DFT results

clean ruthenium (0001) surface, reaction C8H10N* + H2O → PhNMe2 + OH* at a full inhibitor layer of N,N-dimethylaniline (bound by PhNMe2 → C8H10N* + ½ H2; 1.9 per nm²), cell footprint 1.57 nm², gas pressure set to 10 Pa by transition-state theory on optB88-vdW//r²SCAN+rVV10 (remark: r2SCAN+rVV10 missed its lab check on layers' densities and losses; a higher saddle may lie on the way; the loss may only thin the layer) → log10 of the net rate per site in s⁻¹, ignoring competing reactions (150 °C) -7.0, log10 of the net rate per site in s⁻¹, ignoring competing reactions (250 °C) -5.6, log10 of the net rate per site in s⁻¹, ignoring competing reactions (350 °C) -4.7, log10 of the net rate per site in s⁻¹, ignoring competing reactions (450 °C) -3.9
clean copper (111) surface, reaction Ru(EtCp)2 → C14H17Ru* + H* (by C-H scission; Ru(EtCp)2 = bis(ethylcyclopentadienyl)ruthenium) at a full inhibitor layer of 1,2,4-triazole (bound by triazole → C2H2N3* + ½ H2; 5.4 per nm²), less one molecule per cell,, cell footprint 1.48 nm², gas pressure set to 10 Pa by transition-state theory on r²SCAN+rVV10 (remark: not checked against measurements; an unconfirmed saddle; assumes that the H is carried off; the inhibitors move aside, over an unknown barrier; with estimated vibrations) → log10 of the net rate per site in s⁻¹, ignoring competing reactions (150 °C) -14.6, log10 of the net rate per site in s⁻¹, ignoring competing reactions (250 °C) -11.9, log10 of the net rate per site in s⁻¹, ignoring competing reactions (350 °C) -10.1
clean tungsten (110) surface, reaction HfCl4 → HfCl3* + Cl* at a full inhibitor layer of phenol (bound by phenol → C6H5O* + ½ H2; 2.7 per nm²), cell footprint 1.48 nm², gas pressure set to 10 Pa by transition-state theory on r²SCAN+rVV10 (remark: not checked against measurements; the product can fall back, so it assumes a further step that takes 1 s; with estimated vibrations) → log10 of the net rate per site in s⁻¹, ignoring competing reactions (150 °C) 2.1, log10 of the net rate per site in s⁻¹, ignoring competing reactions (250 °C) -1.0, log10 of the net rate per site in s⁻¹, ignoring competing reactions (350 °C) -3.0
clean TiN(100), reaction [C8H18O3P]* + Mo(CO)6 → [C8H18O3P]Mo(CO)5* + CO at a full inhibitor layer of octylphosphonic acid (bound by OctPO3H2 → PC8H18O3* + ½ H2; 5.0 per nm²), less one molecule per cell,, cell footprint 1.78 nm², gas pressure set to 10 Pa by transition-state theory on rev-vdW-DF2//r²SCAN+rVV10 (remark: not checked against measurements; from a constrained structure, not a true saddle; the final products' energy is unknown; with estimated vibrations) → log10 of the net rate per site in s⁻¹, ignoring competing reactions (150 °C) -42.3, log10 of the net rate per site in s⁻¹, ignoring competing reactions (250 °C) -34.6, log10 of the net rate per site in s⁻¹, ignoring competing reactions (350 °C) -29.3